First-principles data

- amorphous In-Ga-Zn oxide (In:Ga:Zn = 2:1:3), Zn atom (bonded to 4 O; 2.93 Å from the defect) at interstitial H (charge +1; as a hydroxyl; nearest metals In at 2.4 Å, Zn at 2.4 Å, Zn at 2.5 Å, Zn at 2.6 Å and Zn at 2.7 Å): DFT (r2SCAN) (remark: such values missed their lab check; a learned potential made the glass; the sign means little, as η is near 1) ⁶⁷Zn quadrupole coupling C_Q (eQV_zz/h) 22.3 MHz, asymmetry parameter η of the electric field gradient tensor 0.91
- dried non-crystalline SiO2 with strained, surface-exposed Si and free OH at an areal density of 1.4 nm⁻², N atom (bonded to 2 C and Si, and to Si of the surface) of intact adsorbed SiH2(NEt2)2, coverage 0.69 × 10¹⁴ cm⁻²: r²SCAN+rVV10 (remark: one small patch, and a learned potential made the glass; the surface is metastable, as it has a lower form; at best metastable, as a reacted form is lower) bonded N–C distance 1.52 Å, bonded N–Si distance 1.86 Å, d(N–Si_surf) 1.94 Å, vertical offset Δz from the highest non-H atom of the pre-adsorption surface 0.3 Å
- isolated Hf adatom at a close-packed step edge of Ir(100): RPBE adsorption energy difference between the foot of the step and the terrace (step minus terrace, negative if the step is favored) -0.358 eV
- hydroxylated α-Al2O3 (0001) facet with bridge-bonded OH at a surface concentration of 15.3/nm², Cl atom (in ClTi; bonded to Ti) of the adsorbed product of the step O-H* + (O)2TiCl2* → (O)3TiCl* + HCl (earlier: TiCl4 binds at O-H and loses Cl as HCl, then the grafted group loses Cl as HCl to another O-H), coverage 0.73 × 10¹⁴ cm⁻²: HSE06 ΔSCF on r²SCAN+rVV10 geometries (remark: not checked against measurements; the product may have lower forms) Cl 2p3/2 core-level shift (CLS) from the line of Cl bound to Ti in gas-phase TiCl4 -3.07 eV
- wurtzite aluminum nitride (P6_3mc), calcium incorporated on the aluminum sublattice, charge 0, spin 1/2, about Cs symmetry, nucleus: Ca with 5 N at 2.18 to 2.91 Å, part of the defect, 2.22 Å from the atom with the most spin: PBEsol on HSE06 geometries C_Q(⁴³Ca) -3.55 MHz, Voronoi spin population of the atom 0.047 electrons
- amorphous In-Ga-Zn-O (In:Ga:Zn = 2:1:2), In atom (neighbours O at 2.08, 2.26, 2.27, 2.28 and 2.31 Å; H at 1.83 Å; nearest metal Ga at 3.22 Å; 1.83 Å from the defect) at interstitial H (charge -1; as H on metal; nearest metals In at 1.8 Å, In at 2.2 Å, Ga at 2.7 Å, Zn at 2.8 Å and Ga at 2.9 Å): r²SCAN ΔSCF (remark: not checked against measurements; a learned potential made the glass; usually not the lowest form at this charge; without the cell's charged background, about 0.2 eV higher per unit of positive charge) In 3d core-level binding energy shift relative to the In average in the defect-free film -0.08 eV
- cubic Y2O3 (Ia-3), N on O's site next to interstitial H, charge +1, spin 1/2, about C1 symmetry, nucleus: N with 1 H at 1.04 Å and 4 Y at 2.40 to 2.60 Å, part of the defect and with the most spin: hybrid DFT (HSE06) (remark: this charge is never the stable one) smallest-magnitude principal value of the ¹⁴N hyperfine tensor -15.5 MHz, nitrogen-14 hyperfine interaction tensor eigenvalue with the middle absolute value -16.9 MHz, largest-magnitude principal component of the nitrogen-14 hyperfine interaction 93.4 MHz, part of the ¹⁴N hyperfine constant a_iso due to core-electron spin polarization -36.4 MHz
- bare Ge(100) in the p(2×2) buckled-dimer reconstruction, C atom (in C4H10N; bonded to 3 H and C; one of 2 alike) of the adsorbed product of the step SiH2(NEt2)2 → SiH2(NEt2)* + NEt2*, coverage 0.78 × 10¹⁴ cm⁻²: HSE06 ΔSCF on r²SCAN+rVV10 geometries (remark: not checked against measurements; the product may have lower forms) core-level C 1s binding-energy shift relative to C bonded to 3 H and C in gaseous SiH2(NEt2)2 -0.62 eV
- 4H-silicon carbide, defect pair of germanium incorporated on the silicon sublattice and titanium incorporated on the silicon sublattice, first defect on the hexagonal (h) and second on the cubic (k) Si site, net magnetic moment 0 μB when the charge is 0 and 1 μB when it is -1: DD-r²SCAN + one-dimensional multiphonon theory with HSE06 coupling (remark: the pair isn't bound at some charges; such values missed their lab check badly, and real capture can be far faster) direct nonradiative multiphonon electron capture cross section at T = 300 K, initial charge state 0 9.4e-17 cm²
- NH2/H-terminated GaN(10-10) (one NH2 on each surface Ga, one H on each surface N), gain peak (mostly the antisymmetric deformation of CH3 bonded to Si) in the infrared difference spectrum (after less before, reacting groups only, field normal to the surface, 20 cm-1 line width) of the step N-H* + SiMe3(NMe2) → N-SiMe3* + HNMe2, 1.0 nm² surface cell: r²SCAN+rVV10 (remark: not checked against measurements; the product may have lower forms) IR intensity gain per cell, expressed as a single line of equal peak height 9.5 km/mol
- elementary step Ru(CO)5* → Ru(CO)4* + CO* over Ru(0001) in the presence of 7.5 preadsorbed NH species per nm², supercell area of 1.59 nm²: rev-vdW-DF2 (remark: this method missed its lab check on clean surfaces' barriers; the layer has a lower arrangement that the search missed; any barrier to entering the layer is left out) transition-state energy referenced to the vapour-phase reactant -4.31 eV
- SiHI2 on Si-terminated CoSi2(111) with a preadsorbed PF3 density of 1.8 × 10¹⁴ cm⁻², supercell area of 1.12 nm²: optB88-vdW//rev-vdW-DF2 (remark: the same calculation in rev-vdW-DF2 missed its lab check on clean surfaces) ΔE_f (vs. HI(g), SiH4(g), H2(g)) -2.74 eV
- protonolysis reaction RhH2Cl(g) + H2(g) → RhH3(g) + HCl(g): collision-limit rate theory on CCSD(T)//ωB97X-D3(BJ) (remark: the same calculation in ωB97M-V missed its lab check on rates; no saddle was found, and the real rate may be far lower) upper bound on log10(k_∞/cm³ molecule⁻¹ s⁻¹) at 100 °C -11.6, upper bound on log10(k_∞/cm³ molecule⁻¹ s⁻¹) at 200 °C -11.0, upper bound on log10(k_∞/cm³ molecule⁻¹ s⁻¹) at 300 °C -10.6, upper bound on log10(k_∞/cm³ molecule⁻¹ s⁻¹) at 400 °C -10.4
- tantalum metal (Im-3m), substitutional Ar on the Ta site at the 1/2⟨111⟩ edge dislocation, slip vector 1/2⟨111⟩ on (110), line sense along ⟨112⟩, one defect per 8.0 Å of dislocation length: DFT (PBEsol) (remark: the same calculation in r2SCAN missed its lab check) binding energy to the dislocation (positive = attractive) 1.13 eV
- diamond cubic silicon, defect pair of platinum at a substitutional site and antimony at a substitutional site, M_tot = 1 μ_B at q = 0, M_tot = 0 μ_B at q = -1: DFT (r2SCAN) (remark: the spin is unsure; such values missed their lab check) relaxation energy in charge state 0, from the equilibrium geometry of charge state -1 0.15 eV, Huang–Rhys factor S for relaxation in charge state 0 from the geometry of charge state -1 11, effective mode energy in charge state 0, one-dimensional 0/-1 configuration coordinate 13 meV, relaxation energy in charge state -1, from the equilibrium geometry of charge state 0 0.14 eV, Huang–Rhys factor S for relaxation in charge state -1 from the geometry of charge state 0 9.6, effective mode energy in charge state -1, one-dimensional 0/-1 configuration coordinate 14 meV
- amorphous In-Zn oxide (In:Zn = 1:5), Zn atom (bonded to 5 O; to 4 O without the defect; 3.92 Å from the defect) at an O vacancy (charge 0; the missing O was bonded to 4 Zn; nearest metals Zn at 1.6 Å, Zn at 1.8 Å, Zn at 1.8 Å, Zn at 2.2 Å and Zn at 2.7 Å): DFT (r2SCAN) (remark: not checked against measurements; a learned potential made the glass; it may ionize in a larger cell; with the core hole its sign may differ) initial-state Zn 1s core-level binding energy shift relative to the Zn average in the defect-free film 0.36 eV, ΔE_B(Zn 1s, initial state) with respect to the same site in the defect-free cell -0.10 eV